COOH/Rh(211) | rev-vdW-DF2 | shortest O–Rh bond length between adsorbate and surface 2.11 Å | shortest C–Rh bond length between adsorbate and surface 1.97 Å | largest O-C bond length inside the adsorbate 1.34 Å | length of the O–H bond in the adsorbed state 0.98 Å